DFT results

V3O3F2 (space group C2/c) / r2SCAN+U / computed minimum vertical gap between the valence and conduction bands 0.88 eV
OsLaSi (space group P4/nmm) / GGA-PBE / ΔH_f -0.6 eV atom⁻¹
PtCa6I10 (space group P-1) / r2SCAN+rVV10 / net magnetization 0.0 μB per atom
ScAgP2S6 (space group P-31c) / r2SCAN meta-GGA / density 3.01 g/cc / energy relative to competing phases -37 meV per atom / E_coh 3.93 eV atom⁻¹
CsLaCuTe3 (space group Cmcm) / r2SCAN+rVV10 / ΔH_f -1.1 eV atom⁻¹
IrNi4Te4 (space group Fm-3m) / GGA-PBEsol / density 8.61 g/cc / DOS at the Fermi level 1.12 per eV per atom
perovskite VEuO3 / GGA-PBE / max. atomic moment 6.43 μB / μ_0M 0.00 T / abs(P(E_F)) 0.0 % / energy by which FM order is favored over the best competing order -12 meV per magnetic atom
TlYb3N (space group Pm-3m) / r2SCAN meta-GGA / atomic volume 22 Å³/atom